Computed values

Task: estimate the RPBE result for the Σ3 (11-1)/(-1-15)[1-10] asymmetric tilt grain boundary in fcc Cu (pulled along its normal at 0 K with the lateral lattice held, 39-site bicrystal 2.5 Å across at its narrowest with boundaries 14 Å apart, 450 eV cutoff, strain counted from the clean bicrystal's length, tension positive).
Answer: normal stress σ at a strain of 0% -0.3 GPa, normal stress σ at a strain of 3% 4.3 GPa, normal stress σ at a strain of 6% 8.0 GPa, normal stress σ at a strain of 9% 10.8 GPa, normal stress σ at a strain of 12% 12.1 GPa and normal stress σ at a strain of 15% 13.2 GPa